## rhombohedral Zr2VCr2N5 [R3m, rhombohedral]
SevenNet-l3i5 (machine-learned potential) results
volume: 10.0 Å³ per atom